(cyclopentadienyl)tris(dimethylamido)hafnium adsorbed on a full inhibitor layer of butanoic acid (bound by nPrCOOH + OH* → C4H7O2* + H2O; 5.0 per nm²), less one molecule per cell, on OH-terminated amorphous HfO2 (6.7 OH nm⁻²) (A = 1.19 nm² per cell) was studied in optB88-vdW//r²SCAN+rVV10 (remark: not checked against measurements; one patch of a glass that a learned potential made), where its ΔE_ads for the molecularly adsorbed state (negative = stable) equals -1.26 eV.
MoO2Br2 adsorbed on a full inhibitor layer of (dimethylamino)trimethylsilane (bound by SiMe3(NMe2) + H* → SiC3H9* + C2H7N; 2.8 per nm²) on OH-terminated amorphous SiO2 (4.1 OH nm⁻²) (A = 1.45 nm² per cell) was studied in HSE06-D3(BJ)//r²SCAN+rVV10 (remark: not checked against measurements; one patch of a glass that a learned potential made; the slab has a lower form), where its ΔE_ads for the molecularly adsorbed state (negative = stable) equals -0.64 eV.
RuO4 adsorbed on a full inhibitor layer of benzaldehyde (bound by benzaldehyde → C7H5O* + ½ H2; 2.5 per nm²), less one molecule per cell, on clean Ru(0001) (A = 1.57 nm² per cell) was studied in rev-vdW-DF2//r²SCAN+rVV10 (remark: not checked against measurements; the adsorbed precursor has a lower state, perhaps behind a barrier), where its ΔE_ads for the molecularly adsorbed state (negative = stable) equals -3.82 eV.
Within optB88-vdW//r²SCAN+rVV10, dicarbonyl(methylcyclopentadienyl)(nitrosyl)molybdenum adsorbed on a full inhibitor layer of acetylacetone (enol) (bound by Hacac + OH* → C5H7O2* + H2O; 3.6 per nm²), less one molecule per cell, on OH-terminated amorphous Al2O3 (7.2 OH nm⁻²) (A = 1.11 nm² per cell) (remark: not checked against measurements; one patch of a glass that a learned potential made; the slab has a lower form) is found to have a ΔE_ads for the molecularly adsorbed state (negative = stable) of -0.86 eV.
Within rev-vdW-DF2//r²SCAN+rVV10, Mo(CO)6 adsorbed on a full inhibitor layer of butanoic acid (bound by nPrCOOH → C4H7O* + O* + ½ H2; 3.9 per nm²), less one molecule per cell, on clean Mo(110) (A = 1.54 nm² per cell) (remark: not checked against measurements; it binds more strongly between the inhibitors) is found to have a ΔE_ads for the molecularly adsorbed state (negative = stable) of -0.55 eV.
Within HSE06-D3(BJ)//r²SCAN+rVV10, bis(ethylcyclopentadienyl)ruthenium adsorbed on a full inhibitor layer of acetic acid (bound by AcOH + NH2* → C2H3O2* + NH3; 4.3 per nm²), less one molecule per cell, on NH2/NH-terminated amorphous Si3N4 (4.3 NH2/nm², 4.3 NH/nm²) (A = 1.16 nm² per cell) (remark: not checked against measurements; one patch of a glass that a learned potential made; the slab has a lower form) is found to have a ΔE_ads for the molecularly adsorbed state (negative = stable) of -0.97 eV.
(cyclopentadienyl)tris(dimethylamido)hafnium adsorbed on a full inhibitor layer of N,N-dimethylaniline (bound by PhNMe2 → C8H10N* + ½ H2; 2.0 per nm²), less one molecule per cell, on clean W(110) (A = 1.48 nm² per cell) was studied in rev-vdW-DF2//r²SCAN+rVV10 (remark: not checked against measurements), where its ΔE_ads for the molecularly adsorbed state (negative = stable) equals -1.78 eV.
Within r²SCAN+rVV10, MoCl5 adsorbed on bare WC(0001), ending in W (0.88 nm² cell) (remark: not checked against measurements; a lower, reacted state exists; the adsorbed molecule has a nearly broken bond) is found to have a ΔE_ads for the molecularly adsorbed state (negative = stable) of -6.48 eV.
Within ωB97M-V//r²SCAN+rVV10, methylsilane adsorbed on 2×1-reconstructed Si(100) with both atoms of each dimer terminated by one Cl apiece (A = 1.18 nm² per cell) (remark: not checked against measurements) is found to have a ΔE_ads for the molecularly adsorbed state (negative = stable) of -0.22 eV.
Within r²SCAN+rVV10, bis(cyclopentadienyl)dimethylhafnium adsorbed on clean Cu(111) (A = 0.88 nm² per cell) is found to have a ΔE_ads for the molecularly adsorbed state (negative = stable) of -0.93 eV.
Aniline adsorbed on bare tetragonal W2N(001), of the β-Mo2N type (A = 1.46 nm² per cell) was studied in RPBE//r²SCAN+rVV10 (remark: not checked against measurements; its electronic state is in doubt; the slab has a lower form), where its ΔE_ads for the molecularly adsorbed state (negative = stable) equals -1.28 eV.
Within rev-vdW-DF2//r²SCAN+rVV10, phenylphosphonic acid adsorbed on bare (100) face of TiN (A = 1.16 nm² per cell) (remark: not checked against measurements) is found to have a ΔE_ads for the molecularly adsorbed state (negative = stable) of -1.68 eV.
MoCl5 adsorbed on a full inhibitor layer of acetic acid (bound by AcOH + OH* → C2H3O2* + H2O; 5.6 per nm²) on Cu2O(100) surface bearing 5.6 bridging OH groups per nm², representing the native oxide of copper (A = 1.43 nm² per cell) was studied in r²SCAN+rVV10 (remark: not checked against measurements; its electronic state is in doubt), where its ΔE_ads for the molecularly adsorbed state (negative = stable) equals -0.95 eV.
Within HSE06-D3(BJ)//r²SCAN+rVV10, (cyclopentadienyl)trimethoxohafnium adsorbed on hydroxylated monoclinic ZrO2(-111) with 4.5 bridging OH nm⁻² (A = 1.33 nm² per cell) (remark: not checked against measurements; includes a rearrangement of the surface) is found to have a ΔE_ads for the molecularly adsorbed state (negative = stable) of -3.74 eV.
Dichlorobis(cyclopentadienyl)hafnium adsorbed on clean Pt(111) (A = 1.07 nm² per cell) was studied in RPBE//r²SCAN+rVV10 (remark: not checked against measurements; a lower, reacted state exists; its electronic state is in doubt), where its ΔE_ads for the molecularly adsorbed state (negative = stable) equals 1.05 eV.
Tricarbonyl(trimethylenemethane)ruthenium adsorbed on a full inhibitor layer of trimethoxy(propyl)silane (bound by Si(nPr)(OMe)3 + H* → SiC5H13O2* + CH4O; 2.0 per nm²) on OH-terminated amorphous TiO2 (4.1 OH nm⁻²) (A = 1.46 nm² per cell) was studied in optB88-vdW//r²SCAN+rVV10 (remark: not checked against measurements; one patch of a glass that a learned potential made), where its ΔE_ads for the molecularly adsorbed state (negative = stable) equals -0.87 eV.
HfCl4 adsorbed on a full inhibitor layer of bis(dimethylamino)dimethylsilane (bound by SiMe2(NMe2)2 + H* → SiC4H12N* + C2H7N; 3.1 per nm²) on amorphous Ta2O5 with 4.7 OH per nm² (1.27 nm² cell) was studied in rev-vdW-DF2//r²SCAN+rVV10 (remark: not checked against measurements; one patch of a glass that a learned potential made; the slab has a lower form), where its ΔE_ads for the molecularly adsorbed state (negative = stable) equals -0.39 eV.